First-principles data

Fe2Co3Ni2, (100) film, about 8 Å thick (on the ordered crystal's own axes) by N12 => WF 3.9 eV
Al4P2BiAs [I-4] by r²SCAN => transverse wave speed c_T in a polycrystalline solid 3.266 km s⁻¹, Debye temperature from elastic constants 377.2 K
MgCdZn2Te4 [R3m], neutral Cd-on-Zn antisite (site 1 of 2), 32-atom cell by HSE06 => computed widest band gap in the vicinity of the Fermi level 1.869 eV, computed E_gap (HOMO-LUMO) 1.869 eV
Mg4K2Cs2Sb3As [I4mm] by PBEsol => ΔE_f -0.6 eV/atom
IrNbSr [P4/nmm], (100) surface plane, 4.5-Å-thick slab by MS-PBEl => density of states within about 0.2 eV of the Fermi energy 1.350 states/eV per atom
MgZn4Se4Te [Imm2], (010) surface, 8.2 Å film by r2SCAN+D4 => ionization energy 5.7 eV
Ag3W5 [Immm], (100) surface plane, 8.3-Å-thick slab by rev-vdW-DF2 => WF 4.4 eV
Ag3O4 (trisilver tetroxide), thin film exposing the (010) face, ~9 Å thick, outermost O replaced by S by AM05 (remark: doubtful) => WF 5.6 eV
Ta2WCo9 [P4/mmm], neutral Ta vacancy, 48-atom cell by r²SCAN => spin polarization near E_F -64.53 %, highest spin moment of any atom 1.352 μ_B
Sn5MgTe6 [C2/m], (010) surface plane, 19.8-Å-thick slab by HISS => electron affinity 4.2 eV
Co5Si [P4/mmm], (110) surface plane, 3.6-Å-thick slab by HISS (remark: doubtful: the cells may be in different spin or electronic states, so their differences needn't come from the stated change) => density of states within about 0.2 eV of the Fermi energy 0.159 states/eV per atom, spin polarization near E_F 44.20 %, highest spin moment of any atom 2.240 μ_B
Co2SnGe [P21/c] by r²SCAN => minimum optical phonon frequency ω_min at the Γ point (imaginary modes negative) 91.07 cm-1